{"compound": "gas-phase reaction GaBr3(SMe2) → GaBr3 + Me2S", "method": "PBE0-D3(BJ)", "d_reactant(Ga-S), leaving ligand [Å]": 2.415, "total Wiberg-Mayer bond order to the leaving ligand": 0.54, "inverse compliance constant of the breaking bond [N/m]": 86, "atoms-in-molecules (AIM) charge on the leaving ligand in the reactant [e]": 0.20, "electronic dissociation energy to frozen fragments [kJ mol⁻¹]": 148}